Computed values

With HSE06 on r²SCAN+rVV10 geometries, we obtain for polar orthorhombic (Pca21) ZrO2 with La on 6.25% of the cation sites and Ta on 6.25% of the cation sites ((001) film at +2% biaxial strain, one quasi-random Zr28La2Ta2O64 cell, uniform polarization reversal with the polar and spacer layers swapping roles) (remark: the band's highest image may be no saddle) a calculated electronic band gap (at the transition state) of 5.58 eV.

With DFT-r2SCAN, we obtain for Mg-substituted Pbca ZrO2 (antipolar orthorhombic), Mg/(all cations) = 6.25%, compensating O vacancy site fraction = 3.12% (clamped to the polar phase's (111) plane at 0% biaxial strain, in its own lowest orientation, one quasi-random Zr30Mg2O62 cell) (remark: not checked against measurements) a calculated electronic band gap (counting any defect levels) of 4.14 eV.

With HSE06 on r²SCAN+rVV10 geometries, we obtain for polar orthorhombic (Pca21) Hf0.5Zr0.5O2 with Lu on 6.25% of the cation sites and compensating vacancies on 1.56% of the O sites ((111) film at +2% biaxial strain, one quasi-random Hf15Zr15Lu2O63 cell, uniform polarization reversal with the polar and spacer layers swapping roles) a calculated electronic band gap (at the transition state) of 5.24 eV.

With rev-vdW-DF2, we obtain for SnSSe (S-Sn-Se from the top) on ZrS2 in the AbC AbC stacking (sites lettered from the bottom, anions in capitals, strained to a common lattice) (remark: not checked against measurements) a calculated electronic band gap of 0.56 eV.

With DFT-r2SCAN, we obtain for rock salt ZnO with Sc on 8.33% of the cation sites and compensating vacancies on 4.17% of the cation sites (stress-free, one quasi-random Zn42Sc4O48 cell) (remark: the same calculation in HSE06 missed its lab check) a calculated electronic band gap (counting any defect levels) of 1.91 eV.

Calculations on polar orthorhombic (Pca21) Hf0.5Zr0.5O2 ((011) film at +3% biaxial strain, one quasi-random Hf16Zr16O64 cell, uniform polarization reversal with oxygen crossing the cation planes, through Pbcm) with HSE06 on r²SCAN+rVV10 geometries yield a calculated electronic band gap (at the transition state) of 5.62 eV.

Calculations on Pca2₁ Hf0.75Zr0.25O2 with 6.25% Gd on cation sites, compensated by vacancies on 1.56% of O sites (stress-free, one quasi-random Hf23Zr7Gd2O63 cell, uniform polarization reversal with the polar and spacer layers swapping roles) with HSE06 on r²SCAN+rVV10 geometries (remark: 4f levels left out) yield a calculated electronic band gap (at the transition state) of 5.35 eV.

Calculations on Ruddlesden-Popper Sr5Ti4O13:Al (2 Al_Ti, 1 V_O, 2 f.u. cell) (lowest arrangement found, stress-free, space group C2) with HSE06 on r²SCAN+rVV10 geometries (remark: not checked against measurements) yield a calculated electronic band gap of 2.94 eV.

Calculations on RP-phase Sr4Ti3O10 co-doped with 2 La at the Sr site and 2 Sc at the Ti site per 2 f.u. (lowest arrangement found, stress-free, space group P1) with HSE06 on r²SCAN+rVV10 geometries (remark: not checked against measurements; the Ruddlesden-Popper cell can't hold tilts that may lower it) yield a calculated electronic band gap of 3.62 eV.

Calculations on Hf0.5Zr0.5O2:La,H (P21/c monoclinic) with 6.25% cation-site La and 3.12% anion-site H (stress-free, one quasi-random Hf15Zr15La2O62H2 cell) with r²SCAN+rVV10 (remark: not checked against measurements) yield a calculated electronic band gap (counting any defect levels) of 4.34 eV.

With HSE06 on r²SCAN+rVV10 geometries, we obtain for Pca2₁ Hf0.5Zr0.5O2 with 12.5% Sc on cation sites, compensated by vacancies on 3.12% of O sites (clamped to the polar phase's (111) plane at +2% biaxial strain, in its own lowest orientation, one quasi-random Hf14Zr14Sc4O62 cell) (remark: not checked against measurements; the best-oriented polar phase is strongly distorted) a calculated electronic band gap (counting any defect levels) of 5.24 eV.

Calculations on polar orthorhombic ZrO2 with Ti substituting for 12.5% of the cations ((111) film at 0% biaxial strain, one quasi-random Zr28Ti4O64 cell, lowest unconstrained path found for polarization reversal in 32 formula units) with HSE06 on r²SCAN+rVV10 geometries yield a calculated electronic band gap (at the transition state) of 4.97 eV.

Calculations on wurtzite ZnO alloyed with Li and B at 4.17% and 4.17% of the cation sites, respectively (stress-free, one quasi-random Zn44Li2B2O48 cell, lowest unconstrained path found for polarization reversal in 48 formula units) with HSE06 on r²SCAN+rVV10 geometries yield a calculated electronic band gap (at the transition state) of 2.64 eV.

With HSE06 on r²SCAN+rVV10 geometries, we obtain for (Be_Sr)_4 in wurtzite SrO, 16-f.u. cell (one quasi-random cell, stress-free, space group P1) (remark: not checked against measurements; the wurtzite cell is probably only metastable; the wurtzite cell's phonons weren't tested) a calculated electronic band gap of 4.19 eV.

With HSE06 on r²SCAN+rVV10 geometries, we obtain for a single layer of NbOI2-type NbOCl2 (at -2% strain along the metal-oxygen chain axis with the other axis held, relaxed from a polar start) (remark: not checked against measurements; it has no polar well) a calculated electronic band gap of 1.80 eV.

Calculations on layered hexagonal Al0.67Sc0.33N with its layers held flat and P on 4.17% of the anion sites (stress-free, one quasi-random Al32Sc16P2N46 cell) with HSE06 on r²SCAN+rVV10 geometries (remark: this method missed its lab check) yield a calculated electronic band gap (counting any defect levels) of 2.55 eV.

Calculations on Hf0.5Zr0.5O2 (orthorhombic, Pca21, polar) with 6.25% of the anions replaced by Se (stress-free, one quasi-random Hf16Zr16O60Se4 cell, lowest unconstrained path found for polarization reversal in 32 formula units) with HSE06 on r²SCAN+rVV10 geometries yield a calculated electronic band gap (at the transition state) of 2.93 eV.

Calculations on perovskite SrZrO3 with 2 substitutional La_Sr and 1 V_Sr in 8 formula units (lowest arrangement found, stress-free, space group Pm) with HSE06 on r²SCAN+rVV10 geometries (remark: not checked against measurements) yield a calculated electronic band gap of 5.40 eV.

Calculations on wurtzite GaN with Be on 4.17% of the cation sites and Sn on 4.17% of the cation sites (stress-free, one quasi-random Ga44Be2Sn2N48 cell, lowest unconstrained path found for polarization reversal in 48 formula units) with HSE06 on r²SCAN+rVV10 geometries yield a calculated electronic band gap (at the transition state) of 2.95 eV.

Calculations on a vdW heterojunction of 1L MgBr2 on 1L HfSe2 with antiparallel AbC-BaC stacking order (sites lettered from the bottom, anions in capitals, strained to a common lattice) with optB86b-vdW (remark: not checked against measurements) yield a calculated electronic band gap of 0.60 eV.

Calculations on layered hexagonal AlN alloyed with Zn and Ti (16.7% and 16.7% of the cation sublattice, respectively), flat layers imposed (clamped to the wurtzite phase's (0001) plane at -3% biaxial strain, one quasi-random Al32Zn8Ti8N48 cell) with r²SCAN+rVV10 (remark: the same calculation in HSE06 missed its lab check) yield a calculated electronic band gap (counting any defect levels) of 1.08 eV.

Calculations on zinc blende Zn0.67Mg0.33O with Sc on 4.17% of the cation sites and compensating vacancies on 2.08% of the cation sites (stress-free, one quasi-random Zn29Mg16Sc2O48 cell) with HSE06 on r²SCAN+rVV10 geometries (remark: this method missed its lab check) yield a calculated electronic band gap (counting any defect levels) of 2.92 eV.

Calculations on rock-salt MgO with 2 Ga on Mg sites and 1 Mg vacancy in a 16-formula-unit supercell (lowest arrangement found, stress-free, space group I4/mmm) with DD-PBE0 on r²SCAN+rVV10 geometries (remark: not checked against measurements) yield a calculated electronic band gap of 7.25 eV.

With DFT-HSE06, we obtain for polar orthorhombic (Pca21) HfO2 with Sc on 6.25% of the cation sites and H on 3.12% of the anion sites (stress-free, one quasi-random Hf30Sc2O62H2 cell) (remark: not checked against measurements) a calculated electronic band gap (counting any defect levels) of 5.92 eV.